Calculated properties

DFT-r2SCAN run on TaPdNiTe₃ (space group P2₁/m), atomically thin sheet, 1 ML finished: density of states N(E) averaged over approximately E_F ± 0.2 eV = 0.308 states/eV per atom
DFT-r2SCAN run on BaMg, (101)-oriented slab, roughly 12 Å in thickness, outermost Ba sites occupied by Sr finished: density of states N(E) averaged over approximately E_F ± 0.2 eV = 0.922 states/eV per atom